Computed values

r2SCAN gives gadolinium thiophosphate (space group I4_1/acd) an average vibrational frequency of the gadolinium atoms of 94 cm^-1, an average vibrational frequency of the phosphorus atoms of 419 cm^-1 and an average vibrational frequency of the sulfur atoms of 245 cm^-1.
r2SCAN gives ordered Mg0.25Zn0.75S (space group I-42m) (temperature: 300 K) a lattice thermal conductivity (κl) along [100] of 19 W/(m K), a κL,b of 19 W/(m K) and a κ_lat (c axis) of 19 W/(m K).
r²SCAN + spin-orbit coupling gives valence-band holes in ErWC2 (space group Pnma) (remark: The undoped crystal's own electrons and holes change the coefficient by 10 μV/K or more up to 10²¹ per cm³ at 300 K, up to 10²¹ at 600 K and up to 10²¹ at 900 K, and the second set's often at heavier doping and lower temperature too. Those values, of which some even have their sign reversed, hang on the overlap, and on giving electrons and holes the same relaxation time. r2SCAN can close a real gap) a thermopower at 600 K for a doping level of 1e+18 cm⁻³ of -3 uV/K, a thermopower at 600 K for a doping level of 1e+19 cm⁻³ of -3 uV/K, a thermopower at 600 K for a doping level of 1e+20 cm⁻³ of -3 uV/K and a thermopower at 600 K for a doping level of 1e+21 cm⁻³ of -5 uV/K.
r²SCAN+U and HSE06 predicts that Cu3CoF8 (space group P1) has a longitudinal e_max of 0.25 C/m2, a highest e31,f under substrate clamping of 0.41 C/m2 and a highest piezoelectric harvester figure of merit of 2.5 GPa.